DFT results

| crystal | symmetry | case | theory | mean transverse strain ε_trans [%] |
|---|---|---|---|---|
| orthorhombic RbKS3 | #36 | +3% [001] uniaxial strain | DFT (PBEsol) | -0.703 |